Crystal; Space group; Functional; Result
HfZrSnS3Se3; Cm; rev-vdW-DF2; "onset of strong absorption (10 per μm) 1.316 eV; reflectance at 589 nm 39.45 %; refractive index at 589 nm 3.479; refractive index at 193 nm 1.736; extinction coefficient at 193 nm 2.240"
In2CaF4; I4/mmm; M05-2X; "onset of strong absorption (10 per μm) 4.905 eV; reflectance at 589 nm 12.20 %; refractive index at 589 nm 2.074; extinction coefficient at 589 nm 0.000; refractive index at 193 nm 1.589; extinction coefficient at 193 nm 1.115"